Sn2CuS4 [Fd-3m] | r2SCAN+rVV10 | difference in reflectivity between polarization directions at a wavelength of 555 nm 0 points
In2La5Ba [P4/mmm] | DFT-r2SCAN | maximum magnetic moment on an individual atom 0.25 μB | saturation magnetic polarisation J_s 0.01 T | magnitude of the spin polarization at the Fermi level 4 %
Y14N9S5 [R-3m] | DFT-r2SCAN | crystal density 5.40 g/cm³ | decomposition energy ΔE_d (compound minus competing phases) 8 meV per atom | E_coh 6.19 eV/atom | total density of states (TDOS) at E_F 0.21 per eV per atom
CoNiB2 [Amm2] | DFT-r2SCAN | maximum magnetic moment on an individual atom 0.65 μB | saturation magnetic polarisation J_s 0.00 T | magnitude of the spin polarization at the Fermi level 0.00 % | energy advantage of parallel spin alignment over the best alternative arrangement -22 meV per magnetic atom
chalcopyrite SnBeAs2 | DFT-r2SCAN | cell volume per atom 22 Å³ per atom
Be2Si2C3 [R3m] | DFT-HSE06 | cell volume per atom 9 Å³ per atom
Co7As [P-6m2], double counting: fixed, bands: r2scan, kelvin: 600 | r2SCAN+DMFT at 600 K with a fixed double counting, paramagnetic, with an assumed rate for phonons | DMFT resistivity at 600 K 59 uOhm cm | thermopower at 600 K from DMFT -1 μV/K
PdRb2Te [Cmcm] | DFT-HSE06 | calculated energy gap 1.7 eV